Simulation summary

Calculations on the reaction [C8H17O3P]H* + Ru(EtCp)2 → [C8H17O3P]Ru(EtCp)* + EtCpH (Ru(EtCp)2 = bis(ethylcyclopentadienyl)ruthenium) at a full inhibitor layer of octylphosphonic acid (bound by OctPO3H2 + OH* → PC8H18O3* + H2O; 0.7 per nm²) on methylated a-SiO2 (SiOCH model) with 2.8 Si-CH3 and 1.4 OH per nm² (1.45 nm² cell, gas at 10 Pa) with transition-state theory on rev-vdW-DF2//r²SCAN+rVV10 (remark: not checked against measurements; an unconfirmed saddle; one patch of a glass that a learned potential made; the product can fall back, so it assumes a further step that takes 1 s; the separated products may be too high; the slab may have a lower form; with estimated vibrations) yield a log10 of the net turnover frequency in s⁻¹ at 150 °C, neglecting competing reactions of -17.8, a log10 of the net turnover frequency in s⁻¹ at 250 °C, neglecting competing reactions of -13.8 and a log10 of the net turnover frequency in s⁻¹ at 350 °C, neglecting competing reactions of -11.0.